{"formula": "triclinic C15H13MnNO5", "sg": "P-1", "xc": "r2SCAN+rVV10", "electric field gradient Vzz at N [×10²¹ V/m²]": 5.09, "(Vxx − Vyy)/Vzz at the N site": 0.29, "N NQCC (absolute value) [MHz]": 2.52, "highest nuclear quadrupole resonance frequency of nitrogen [MHz]": 2.07}
{"formula": "tetragonal CoNi2V", "sg": "P4/mmm", "xc": "r2SCAN", "electric field gradient Vzz at V [×10²¹ V/m²]": 0.16, "(Vxx − Vyy)/Vzz at the V site": 0.00, "V NQCC (absolute value) [MHz]": 0.199, "highest nuclear quadrupole resonance frequency of vanadium [MHz]": 0.043, "electric field gradient Vzz at Co [×10²¹ V/m²]": -1.50, "(Vxx − Vyy)/Vzz at the Co site": 0.00}